First-principles data

compound	functional	result	experiment
AlSb(110) grown on cubic GeTe(100)	r²SCAN+rVV10 with HSE06 band edges	valence band offset Ev(AlSb) − Ev(GeTe) -0.410 eV; conduction band offset Ec(AlSb) − Ec(GeTe) 0.863 eV	-
AlN(10-10) grown on ScVO4(110)	r²SCAN+rVV10 with HSE06 band edges	valence band offset Ev(AlN) − Ev(ScVO4) 1.37 eV; conduction band offset Ec(AlN) − Ec(ScVO4) 2.87 eV	-
Fm-3m LiI(100) on Fd-3m ZnRh2O4(100)	r²SCAN+rVV10 with HSE06 band edges	valence band offset Ev(LiI) − Ev(ZnRh2O4) -0.194 eV; conduction band offset Ec(LiI) − Ec(ZnRh2O4) 1.84 eV	-
CaSO4(100) grown on YPO4(100)	r²SCAN+rVV10 with HSE06 band edges	valence band offset Ev(CaSO4) − Ev(YPO4) -0.391 eV; conduction band offset Ec(CaSO4) − Ec(YPO4) -0.0443 eV	-
MgCl2(0001) grown on cubic HfO2(111), lattice match 2	r²SCAN+rVV10 with HSE06 band edges	valence band offset Ev(MgCl2) − Ev(HfO2) -1.18 eV; conduction band offset Ec(MgCl2) − Ec(HfO2) 0.391 eV	-
SrGa2Te4(010) grown on RbLaO2(0001)	r²SCAN+rVV10 with HSE06 band edges	valence band offset Ev(SrGa2Te4) − Ev(RbLaO2) 1.48 eV; conduction band offset Ec(SrGa2Te4) − Ec(RbLaO2) -2.42 eV	-
RbF(100) grown on Pb2ZrTiO6(110) [perovskite (100)]	r²SCAN+rVV10 with HSE06 band edges	valence band offset Ev(RbF) − Ev(Pb2ZrTiO6) -3.48 eV	-
BeO(0001)B grown on WS2(0001), lattice match 2	r²SCAN+rVV10 with HSE06 band edges	valence band offset Ev(BeO) − Ev(WS2) -2.19 eV; conduction band offset Ec(BeO) − Ec(WS2) 5.90 eV	-
Pnma SrHfO3(101) on Fd-3m Ge(100), fit 3	r²SCAN+rVV10 with HSE06 band edges	valence band offset Ev(SrHfO3) − Ev(Ge) -3.99 eV; conduction band offset Ec(SrHfO3) − Ec(Ge) 1.09 eV	the interface of SrHfO3 with Ge: valence band offset = 3.27 eV (Ge's edge is the higher)
NaI(100) grown on BAsO4(100)	r²SCAN+rVV10 with HSE06 band edges	valence band offset Ev(NaI) − Ev(BAsO4) 5.59 eV; conduction band offset Ec(NaI) − Ec(BAsO4) 3.31 eV	-
MgBr2(0001) grown on Ba3V2O8(0001), lattice match 2	r²SCAN+rVV10 with HSE06 band edges	valence band offset Ev(MgBr2) − Ev(Ba3V2O8) -2.32 eV; conduction band offset Ec(MgBr2) − Ec(Ba3V2O8) -2.20 eV	-
SrZnF4(101) grown on BeO(10-10)	r²SCAN+rVV10 with HSE06 band edges	valence band offset Ev(SrZnF4) − Ev(BeO) -2.20 eV; conduction band offset Ec(SrZnF4) − Ec(BeO) -4.13 eV	-
P4/nmm LaOBr(001) on Pm-3m BaZrO3(100)	r²SCAN+rVV10 with HSE06 band edges	valence band offset Ev(LaOBr) − Ev(BaZrO3) -1.90 eV; conduction band offset Ec(LaOBr) − Ec(BaZrO3) -1.56 eV	-
SrS(100) grown on ferroelectric orthorhombic ZrO2(110)	r²SCAN+rVV10 with HSE06 band edges	valence band offset Ev(SrS) − Ev(ZrO2) 1.39 eV; conduction band offset Ec(SrS) − Ec(ZrO2) -0.699 eV	-
R-3m Ba3Nb2O8(01-12) on Fd-3m Si(100), fit 2	r²SCAN+rVV10 with HSE06 band edges	valence band offset Ev(Ba3Nb2O8) − Ev(Si) -2.84 eV; conduction band offset Ec(Ba3Nb2O8) − Ec(Si) 2.24 eV	-
NaBr(110) grown on Ca2SnO4(010)	r²SCAN+rVV10 with HSE06 band edges	valence band offset Ev(NaBr) − Ev(Ca2SnO4) -0.337 eV; conduction band offset Ec(NaBr) − Ec(Ca2SnO4) 0.526 eV	-